DFT results

Q: What does ωB97M-V//PBE0-D3(BJ) give for gaseous MoCl3(OiPr)2?
A: The spin multiplicity of the ground state is 2.

Task: estimate the ωB97M-V//ωB97X-D3(BJ) result for gaseous MoCp(NO) (name: (cyclopentadienyl)(nitrosyl)molybdenum) (remark: a ground state's spin is unsure; spin-contaminated).
Answer: ground-state multiplicity 3

Task: estimate the ωB97M-V//PBE0-D3(BJ) result for gaseous [AgI]2.
Answer: spin multiplicity of the ground state 1

Task: estimate the ωB97M-V//PBE0-D3(BJ) result for gaseous SnBr (remark: spin-orbit coupling is treated only roughly).
Answer: spin multiplicity of the ground state 2

Task: estimate the ωB97M-V//ωB97X-D3(BJ) result for gaseous NSi2H6⁺ (rearranged, cation of: disilylaminyl radical).
Answer: ground-state multiplicity 1

Q: What does ωB97M-V//ωB97X-D3(BJ) give for gaseous RhMe(CO)⁻ (anion of: carbonyl(methyl)rhodium)?
A: The ground-state multiplicity is 2.

Task: estimate the ωB97M-V//ωB97X-D3(BJ) result for gaseous AlHI⁻ (anion of: hydridoiodoaluminium).
Answer: ground-state multiplicity 1

Q: What does ωB97M-V//PBE0-D3(BJ) give for gaseous Zn(NMe2)?
A: The spin multiplicity of the ground state is 2.

Q: What does ωB97M-V//ωB97X-D3(BJ) give for gaseous BS⁺ (cation of: boron monosulfide)?
A: The ground-state multiplicity is 3.

Task: estimate the ωB97M-V//ωB97X-D3(BJ) result for gaseous IrOCl⁻ (anion of: chlorooxoiridium) (remark: a ground state's spin is unsure).
Answer: ground-state multiplicity 2

Q: What does ωB97M-V//PBE0-D3(BJ) give for gaseous ReCp(vtms)(CO)2 (vtms: vinyltrimethylsilane)?
A: The spin multiplicity of the ground state is 1.

Task: estimate the ωB97M-V//PBE0-D3(BJ) result for gaseous Ru(iPr-amd)2 (iPr-amd: N,N'-diisopropylacetamidinato).
Answer: spin multiplicity of the ground state 3

Q: What does ωB97M-V//ωB97X-D3(BJ) give for gaseous CoCp(C2H4) (name: (cyclopentadienyl)(ethylene)cobalt)?
A: The ground-state multiplicity is 3.

Task: estimate the ωB97M-V//ωB97X-D3(BJ) result for gaseous Mo(PhEt)(CO)⁻ (anion of: carbonyl(ethylbenzene)molybdenum).
Answer: ground-state multiplicity 2

Q: What does ωB97M-V//ωB97X-D3(BJ) give for gaseous Ru(NMe2)3 (name: tris(dimethylamido)ruthenium)?
A: The ground-state multiplicity is 2.

Task: estimate the ωB97M-V//ωB97X-D3(BJ) result for gaseous OPh⁺ (cation of: phenoxyl radical).
Answer: ground-state multiplicity 1

Q: What does ωB97M-V//ωB97X-D3(BJ) give for gaseous VCl2⁺ (cation of: vanadium dichloride)?
A: The ground-state multiplicity is 3.

Q: What does ωB97M-V//PBE0-D3(BJ) give for gaseous IrCl (remark: spin-orbit coupling is treated only roughly)?
A: The spin multiplicity of the ground state is 3.

Task: estimate the ωB97M-V//PBE0-D3(BJ) result for gaseous MnBr2.
Answer: spin multiplicity of the ground state 6

Task: estimate the ωB97M-V//ωB97X-D3(BJ) result for gaseous Rh(Me-amd)(cod)⁺ (cation of: (1,5-cyclooctadiene)(N,N'-dimethylacetamidinato)rhodium).
Answer: ground-state multiplicity 2

Q: What does ωB97M-V//PBE0-D3(BJ) give for gaseous BI?
A: The spin multiplicity of the ground state is 1.

Task: estimate the ωB97M-V//ωB97X-D3(BJ) result for gaseous nPr⁻ (anion of: propyl radical) (remark: the ion is at best metastable).
Answer: ground-state multiplicity 1

Task: estimate the ωB97M-V//ωB97X-D3(BJ) result for gaseous NiCl2(OMe2) (name: dichloro(dimethyl ether)nickel).
Answer: ground-state multiplicity 3

Task: estimate the ωB97M-V//ωB97X-D3(BJ) result for gaseous PdCp(OH)⁻ (anion of: (cyclopentadienyl)(hydroxo)palladium).
Answer: ground-state multiplicity 2

Task: estimate the ωB97M-V//ωB97X-D3(BJ) result for gaseous Mo(iPrCp) (name: (isopropylcyclopentadienyl)molybdenum).
Answer: ground-state multiplicity 6

Task: estimate the ωB97M-V//ωB97X-D3(BJ) result for gaseous Al(NMe3) (name: (trimethylamine)aluminium).
Answer: ground-state multiplicity 2

Task: estimate the ωB97M-V//ωB97X-D3(BJ) result for gaseous Cu(N2)⁻ (anion of: (dinitrogen)copper).
Answer: ground-state multiplicity 1

Q: What does ωB97M-V//ωB97X-D3(BJ) give for gaseous PdI2⁺ (rearranged, cation of: palladium diiodide)?
A: The ground-state multiplicity is 2.

Q: What does ωB97M-V//ωB97X-D3(BJ) give for gaseous Ru(OMe) (name: methoxoruthenium)?
A: The ground-state multiplicity is 4.

Task: estimate the ωB97M-V//ωB97X-D3(BJ) result for gaseous Ti(NH2)(NMe2)2⁺ (cation of: amidobis(dimethylamido)titanium).
Answer: ground-state multiplicity 1

Task: estimate the ωB97M-V//ωB97X-D3(BJ) result for gaseous CrBr2⁺ (cation of: chromium dibromide).
Answer: ground-state multiplicity 4

Task: estimate the ωB97M-V//ωB97X-D3(BJ) result for gaseous InHCl⁻ (anion of: chlorohydridoindium).
Answer: ground-state multiplicity 1